First-principles data

single Zr adatom on the Au(100) surface / RPBE (remark: the same calculation in r2SCAN+rVV10 missed its lab check on metal adatoms; the adatom is metastable, as it's lower once it enters or rearranges the surface) / adatom binding energy relative to the free atom (negative = bound): -5.193 eV